According to LAK + Boltzmann transport with a constant mean free path, orthorhombic C2 Co1 Y1 (Amm2) (crystal structure from r²SCAN, cell edges a, b, c in order of increasing length) (remark: the same calculation in r2SCAN missed its lab check; the mean Hall coefficient's sign depends on the scattering that is assumed) has an ordinary Hall coefficient for B ∥ a and ωcτ ≪ 1 at 295 K (RH < 0 for electrons) of 7.44 ×10⁻¹⁰ m³/C, an ordinary Hall coefficient R0 at 295 K in a weak field parallel to b (negative for electron-like carriers) of 0.739 ×10⁻¹⁰ m³/C, a RH (ordinary, B → 0, B ∥ c, T = 295 K, negative if electron-like) of -11.3 ×10⁻¹⁰ m³/C and a direction-averaged ordinary low-field Hall coefficient RH at 295 K (negative for electrons) of -1.04 ×10⁻¹⁰ m³/C. According to r²SCAN + spin-orbit coupling + Boltzmann transport with a constant mean free path, rhombohedral Hg1 In1 (R-3m) (relaxed using the r2SCAN functional) (remark: the same calculation in r2SCAN missed its lab check) has an ordinary Hall coefficient for B ∥ a and ωcτ ≪ 1 at 295 K (RH < 0 for electrons) of -0.357 ×10⁻¹⁰ m³/C, a RH (ordinary, B → 0, B ∥ c, T = 295 K, negative if electron-like) of -0.407 ×10⁻¹⁰ m³/C and a direction-averaged ordinary low-field Hall coefficient RH at 295 K (negative for electrons) of -0.374 ×10⁻¹⁰ m³/C. At the PBEsol + Boltzmann transport with a constant relaxation time level, orthorhombic Ga8 Ir3 Lu3 (Immm) (crystal structure from r²SCAN, cell edges a, b, c in order of increasing length) (remark: the same calculation in r2SCAN missed its lab check on Hall coefficients for a constant mean free path; the mean Hall coefficient's sign depends on the scattering that is assumed; so anisotropic that a polycrystal's value can lie far from the mean) shows an ordinary Hall coefficient for B ∥ a and ωcτ ≪ 1 at 295 K (RH < 0 for electrons) of -5.85 ×10⁻¹⁰ m³/C, an ordinary Hall coefficient R0 at 295 K in a weak field parallel to b (negative for electron-like carriers) of -1.70 ×10⁻¹⁰ m³/C, a RH (ordinary, B → 0, B ∥ c, T = 295 K, negative if electron-like) of -0.938 ×10⁻¹⁰ m³/C and a direction-averaged ordinary low-field Hall coefficient RH at 295 K (negative for electrons) of -2.83 ×10⁻¹⁰ m³/C. At the RPBE + Boltzmann transport with electron-phonon scattering level, rhombohedral Pt1 Te1 (R-3m) (remark: the same calculation in r2SCAN missed its lab check on Hall coefficients for a constant mean free path; without dispersion, so weakly bound layers or chains may lie too far apart) shows an ordinary Hall coefficient for B ∥ a and ωcτ ≪ 1 at 295 K (RH < 0 for electrons) of 2.05 ×10⁻¹⁰ m³/C, a RH (ordinary, B → 0, B ∥ c, T = 295 K, negative if electron-like) of 2.90 ×10⁻¹⁰ m³/C, a direction-averaged ordinary low-field Hall coefficient RH at 295 K (negative for electrons) of 2.33 ×10⁻¹⁰ m³/C and a lattice-scattering-limited Hall mobility at 295 K based on averages over directions of 14 cm²/(V s).